Computed values

PbSrTi$_{2}$O$_{6}$ (space group Fm$\bar{3}$m, #225)
functional: revPBE
remark: doubtful: it includes the strain energy of another functional's geometry
energy of formation: -2.50 eV/atom

Pb$_{2}$ZrSnO$_{6}$ (space group P4/mmm, #123)
functional: r²SCAN+rVV10
remark: doubtful: it includes the strain energy of another functional's geometry
energy of formation: -2.26 eV/atom

TeMoO$_{6}$ (space group P4mm, #99)
functional: PBEsol
energy of formation: -1.41 eV/atom

ReMoS$_{2}$Te$_{2}$ (space group P3m1, #156)
functional: PET-OMat-S (machine-learned potential)
remark: doubtful: it includes the strain energy of another functional's geometry
energy of formation: -0.28 eV/atom